Computed values

DD-r²SCAN gives Ti on Si's site next to a vacancy of C in 4H-SiC (space group P63mc) (on the hexagonal site of C and the quasi-cubic site of Si, net spin 1 μB at charge +1 and 0 μB at charge 0) (remark: the spin is unsure; a lower electronic state was found; from an extrapolated curve; such barriers missed their lab check, and real ones can be far lower) a classical capture barrier from the configuration-coordinate curves (electron capture at charge +1) of 1.48 eV.

DFT (PBEsol) gives wz-AlN:Li,P with 4.17% Li and 4.17% P as percentages of all cation sites (stress-free, one quasi-random Al44Li2P2N48 cell) a longitudinal sound speed along c at open circuit of 10.59 km/s.

HSE06-D3(BJ)//r²SCAN+rVV10 predicts that the reaction Hf(OtBu)4 → Hf(OtBu)3* + OtBu* (Hf(OtBu)4 = tetrakis(tert-butoxo)hafnium) on hydroxylated m-ZrO2(-111) with 4.5 bridging OH/nm² (1.33 nm² cell) (remark: r2SCAN+rVV10 missed its lab check on barriers; a lower path may exist; crowded by its periodic images; includes a rearrangement of the surface; the saddle may be that of another motion) has an activation barrier (from the adsorbed state) of 1.08 eV.

CCSD(T)//ωB97X-D3(BJ) predicts that the gas-phase dissociative ionization e⁻ + GaMe2Cl → GaMeCl + CH3⁺ + 2 e⁻ (remark: not checked against measurements) has a thermochemical threshold energy at 0 K of 13.04 eV.

LAK on r²SCAN geometries gives a Zn atom (bonded to 4 O; 2.46 Å from the defect) at an O vacancy (charge 0; the missing O was bonded to 2 Ga and 1 Zn; nearest metals Ga at 1.6 Å, Ga at 1.8 Å, Zn at 2.5 Å, Ga at 3.0 Å and Ga at 3.3 Å) in gallium zinc oxide (amorphous, 5 Ga per 1 Zn) (remark: such values missed their lab check; a learned potential made the glass) a quadrupole coupling C_Q of ⁶⁷Zn of 26.0 MHz.

HSE06 on r²SCAN geometries gives an H atom (neighbours In at 1.83 Å (which has 4 O), In at 1.97 Å (4 O); nearest O at 2.40 and 2.46 Å) at interstitial H (charge -1; as H on metal; nearest metals In at 1.8 Å, In at 2.0 Å, Ga at 2.4 Å, In at 2.9 Å and In at 3.5 Å) in indium gallium oxide (amorphous, 3 In per 1 Ga) (remark: such values missed their lab check, which had only other elements; a learned potential made the glass; usually not the lowest form at this charge; includes a lasting rearrangement of the glass; the sign means little, as η is near 1) a quadrupole coupling C_Q of ²H of 0.041 MHz and a field-gradient asymmetry η of 0.88.

HSE06 ΔSCF predicts that a Si atom (bonded to 3 Si at 2.35 to 2.41 Å; 2.1 Å from the defect's centre; 3.0 Å into the Si from the interface) at a Si vacancy (charge -1; spin moment 1 μB; 4.8 Å into the Si from the interface) in a stack of SiO2-covered Si(110) (remark: atoms' shifts narrowly missed their lab check; one small model of the interface; the mean of any spin-split line; includes a move of the unpaired electrons, which photoemission may not show; the frozen core made Si's shifts 12% too large in test molecules) has a core-level Si 2p binding-energy shift (relative to the same atom without the defect) of -1.07 eV.

optB88-vdW//r²SCAN+rVV10 predicts that the reaction Mo(CO)6 → Mo(CO)5* + CO at a full inhibitor layer of trichloro(propyl)silane (bound by Si(nPr)Cl3 + H* → SiC3H7Cl2* + HCl; 2.6 per nm²), less one molecule per cell, on non-crystalline Si3N4 with 4.3 surface NH2 and 4.3 surface NH per square nanometer (1.16 nm² cell) (remark: not checked against measurements; its edge-sharing tetrahedra may be unusually reactive; one patch of a glass that a learned potential made; the slab has a lower form) has a transition-state energy (relative to the separated reactants) of 1.21 eV, an activation barrier (from the adsorbed state) of 1.88 eV, a shift of the transition-state energy by the inhibitor (inhibited less uninhibited surface, each at its best site) of 0.79 eV, a reaction energy (from the separated reactants to the adsorbed products) of 0.64 eV and a reaction energy (from the separated reactants to the separated products) of 0.83 eV.